Formula	Space group	System	Theory	Remark	Result	experiment
V$_{6}$GeSb	No. 200	(111) surface, top layer a half layer of Ge, then 3 V	DFT-r2SCAN	-	E$_{vac}$ − E$_{F}$ 4.04 eV	-
La$_{3}$CuO$_{6}$	No. 10	(110) surface, top layer O, then O and LaO	DFT-r2SCAN	-	position of filled surface states above the valence band edge 0.23 eV; average surface stress (f$_{xx}$ + f$_{yy}$)/2 (positive in tension) 1.2 N/m	-
CoCr2Se4	C2/m	(100) surface, ending in Cr over Se	DFT-r2SCAN	-	surface formation energy 0.73 J/m²	-
HfMn$_{2}$	No. 194	(10$\bar{1}$1) surface, top layer a half layer of Mn, then 2 Mn	DFT-r2SCAN	-	E$_{vac}$ − E$_{F}$ 3.97 eV	-
Ag$_{2}$SiS$_{3}$	No. 14	-	DFT-r2SCAN	-	ΔE$_{hull}$ 3 meV per atom; cohesive energy per atom 3.68 eV per atom; mass density 4.38 g cm⁻³	density = 4.3988 g/cm³ (monoclinic, calculated from X-ray cell)
ordered Mg$_{0.25}$Zn$_{0.75}$Se	No. 121	H interstitial	r²SCAN with HSE06 band edges	-	(+/-) level relative to the valence band maximum 1.70 eV; (+/-) level's depth below the conduction band minimum 0.98 eV	-
LaRhSi$_{2}$	No. 63	(110) surface, top layer La, then Si	DFT-r2SCAN	-	surface formation energy 1.39 J/m²	-
Au3NbTe4	P-43m	Co on Nb's site, in the growth that favours it most	r²SCAN+rVV10 with HSE06 band edges	-	defect formation energy at the valence band maximum (q = +3) 3.08 eV; defect formation energy at the valence band maximum (q = +2) 2.54 eV; defect formation energy at the valence band maximum (q = +1) 2.37 eV; defect formation energy at the valence band maximum (q = 0) 2.22 eV; defect formation energy at the valence band maximum (q = -1) 2.53 eV; defect formation energy at the valence band maximum (q = -2) 3.63 eV	-
ordered GeSe$_{0.875}$S$_{0.125}$	No. 2	neutral Se-site vacancy, Se-rich chemical potentials, position 2i, (x, y, z) = (0.36, 0.34, 0.35)	r²SCAN+rVV10	-	formation energy E$_{f}$ 2.40 eV	-
trilithium niobate (Li$_{3}$NbO$_{4}$)	No. 13	(10$\bar{1}$) surface, top layer Li$_{3}$NbO$_{4}$, then Li$_{3}$NbO$_{4}$	DFT-r2SCAN	-	position of filled surface states above the valence band edge 0.38 eV; average surface stress (f$_{xx}$ + f$_{yy}$)/2 (positive in tension) 1.9 N/m	-
nickel(II) aluminate (NiAl$_{2}$O$_{4}$)	No. 91	(110) surface, top layer a half layer of Al, then Ni$_{2}$Al$_{2}$O$_{6}$, from the bulk band edges	DFT-HSE06	-	electron affinity (EA) 0.95 eV	-
Mg$_{2}$SiSe$_{4}$	No. 62	Se-site vacancy, 8d (0.17, 0.52, 0.25), at the defect's most favourable chemical potentials	r²SCAN with HSE06 band edges	further charges may be stable	defect formation energy at the valence band maximum (q = +2) -0.12 eV; defect formation energy at the valence band maximum (q = +1) 0.82 eV; defect formation energy at the valence band maximum (q = 0) 2.02 eV	-
Ag$_{3}$Sn$_{2}$Ge$_{3}$P$_{6}$	No. 217	self-localized hole	DFT-r2SCAN	no self-trapped carrier was found	polaron self-trapping energy 0.00 eV	-
Ba$_{4}$Sn$_{3}$O$_{10}$	No. 139	(100) surface, top layer Ba$_{4}$Sn$_{3}$O$_{10}$, then Ba$_{4}$Sn$_{3}$O$_{10}$, from the bulk band edges	DFT-r2SCAN	-	electron affinity (EA) 2.68 eV	-
YCo2Ge2	I4/mmm	(101) surface, ending in half a plane of Y over Co	DFT-r2SCAN	-	E$_{vac}$ − E$_{F}$ 3.47 eV	-
Ba$_{3}$PtS$_{2}$	No. 71	(001) surface, top layer a half layer of BaPt, then BaS	r²SCAN+rVV10	-	Ba surface-atom displacement along the outward normal, referenced to the slab center -0.22 Å; Pt surface-atom displacement along the outward normal, referenced to the slab center -0.13 Å	-